Computed values

Mn2AlSi (P4/mmm), neutral Al vacancy, 32-atom cell
functional: DFT (r2SCAN)
density of states within about 0.4 eV of the Fermi level: 0.542 states/eV per atom
spin polarisation near the Fermi level: -43.46 %
net spin moment of the cell: 22.23 μB
largest spin moment on one atom: 2.804 μB

RbICl$_{6}$ (#166)
functional: DD-RSH-CAM
calculated band gap: 3.91 eV

YAgSeTe (#35), neutral Te-on-Se antisite defect, supercell size: 32 atoms
functional: DFT (r2SCAN)
mean outward shift of the defect site's first shell of neighbours: 0.110 Å
largest shift of a host atom: 0.185 Å

Sc$_{4}$SbTe$_{4}$ (#12), neutral Te vacancy (5-fold site), 27-atom cell, μ$_{i}$ = μ$_{i}$(pure element)
functional: PET-OMAD-S (machine-learned potential)
formation energy: 3.58 eV

Ta$_{2}$Ge (#140), neutral Ge vacancy, supercell size: 24 atoms
functional: OFR2
density of states within about 0.4 eV of the Fermi level: 0.637 states/eV per atom

(010) ZrWMoN$_{2}$ surface (#9), 7.8 Å slab
functional: PBEsol+DMFT
calculated band gap: 0.00 eV

Fr2Zn2Te3 (C2/m)
functional: mBEEF
remark: doubtful: it includes the strain energy of another functional's geometry
formation energy: -0.78 eV per atom

SrSc$_{2}$In$_{3}$ (#123), neutral Sc-on-Sr antisite defect, 24-atom cell, μ$_{i}$ = μ$_{i}$(pure element)
functional: hybrid DFT (HSE06)
remark: doubtful: it includes the strain energy of another functional's geometry
formation energy: 0.38 eV